DFT results

When the 24 Ga atoms in a-InGaZnO4 at a low density of 4.75 g/cm³ (sample 3, generated by quenching, no defect introduced) is calculated with r2SCAN (remark: not checked against measurements; a learned potential made the glass), the average initial-state chemical shift in Ga 1s binding energy for the 23 sites that are 4-fold coordinated by oxygen, referenced to the mean over all gallium sites is 0.01 eV.